crystal	functional	energy of segregation [eV]
aluminum–yttrium alloy (Y content: 0.155%, grain size: 60 nm, boundary type: Σ5(310))	PBE	-1.41
Cu with 0.09% Zr, 200 nm grains and Σ5(310) boundaries	PBE	-1.80
aluminum–calcium alloy (Ca content: 0.11%, grain size: 200 nm, boundary type: Σ5(310))	PBE	-1.51